DFT results

Within HSE06 with r2SCAN's spin-orbit shift, a PtTeS/Mo0.25W0.75S2 heterobilayer is found to have a computed lower sheet's gap of 2.05 eV and a computed upper sheet's gap of 1.23 eV.
Within HSE06 with r2SCAN's spin-orbit shift, PtSeTe on MoSSe is found to have a computed lower sheet's gap of 1.94 eV and a computed upper sheet's gap of 1.13 eV.
Within HSE06 with r2SCAN's spin-orbit shift, a PtSTe/MoTe2 heterobilayer is found to have a computed lower sheet's gap of 1.37 eV and a computed upper sheet's gap of 1.23 eV.
Within HSE06 with r2SCAN's spin-orbit shift, a Bi2Se3/WSi2N4 heterobilayer is found to have a computed lower sheet's gap of 2.73 eV and a computed upper sheet's gap of 0.915 eV.
a PtTe2/WS2 heterobilayer was studied in HSE06 with r2SCAN's spin-orbit shift, where its computed lower sheet's gap equals 2.04 eV and its computed upper sheet's gap equals 0.646 eV.
Within HSE06 with r2SCAN's spin-orbit shift, ZrSe3 on BiOI is found to have a computed lower sheet's gap of 2.01 eV and a computed upper sheet's gap of 1.22 eV.
Within HSE06 with r2SCAN's spin-orbit shift, a PtO2/WSeS heterobilayer is found to have a computed lower sheet's gap of 1.90 eV and a computed upper sheet's gap of 3.43 eV.
a ZrSe2/Mo0.25W0.75Te2 heterobilayer was studied in HSE06 with r2SCAN's spin-orbit shift (remark: unreliable, as it has next to no gap), where its computed lower sheet's gap equals 1.22 eV and its computed upper sheet's gap equals 1.08 eV.
Within HSE06 with r2SCAN's spin-orbit shift, a BiTeCl/phosphorene heterobilayer (remark: unreliable, as it has next to no gap) is found to have a computed lower sheet's gap of 1.55 eV.
Within HSE06 with r2SCAN's spin-orbit shift, a PtO2/TeO2 heterobilayer is found to have a computed lower sheet's gap of 3.67 eV and a computed upper sheet's gap of 3.43 eV.
a SiH/MoTeS heterobilayer was studied in HSE06 with r2SCAN's spin-orbit shift, where its computed lower sheet's gap equals 1.49 eV and its computed upper sheet's gap equals 2.91 eV.
Within HSE06 with r2SCAN's spin-orbit shift, a ZrS3/TeO2 heterobilayer is found to have a computed lower sheet's gap of 3.67 eV and a computed upper sheet's gap of 2.01 eV.